α-quartz SiO₂(0001) with a geminal silanol surface concentration of 9.7 × 10¹⁴ cm⁻², C atom (in C12H31N4W; bonded to 3 H and N; C-N 1.47 Å; one of 2 alike) of reacted W(NtBu)2(NMe2)2 (turned into C12H31N4W (with H from the slab, on O)), areal coverage of 0.70 per square nanometer by r2SCAN+rVV10 (remark: other products may be lower) → length of the C–H bond 1.09 angstrom, z coordinate relative to the highest non-hydrogen atom of the slab without adsorbate 2.6 angstrom